DFT results

compound, theory, remark, adsorption energy from the free atom (negative if bound) [eV]
single Cu adatom on one pseudomorphic layer of Co grown on Ru(0001), RPBE, the same calculation in r2SCAN+rVV10 missed its lab check on metal adatoms; the program warned about an electronic state; the added element's arrangement is assumed, -2.603
single Ni adatom on a pseudomorphic Ni monolayer on Cu(111), r2SCAN+rVV10, this method missed its lab check on metal adatoms; the added element's arrangement is assumed, -3.703